We ran r2SCAN meta-GGA on fcc Ir Σ5 (210)[001] symmetric tilt grain boundary with H segregant (interstitial, 6.05 solute atoms per nm²) and found that its shortest H-Ir contact is 1.79 Å, its net atomic charge of the H solute from Bader analysis is -0.03 e and its expansion normal to the boundary relative to the clean boundary is 0.08 Å.